DFT results

DFT-PBEsol run on Sn2HgS3 in I4/mmm, neutral S-on-Sn antisite, 30-atom cell, from the pure elements finished: ΔEf = 1.6 eV